compound, theory, shortest bond from adsorbate C to surface Pt [Å], longest C-H bond length within the adsorbate [Å], longest C-C bond length within the adsorbate [Å]
CH3CHCH2_ads on platinum (111), rev-vdW-DF2, 2.11, 1.11, 1.51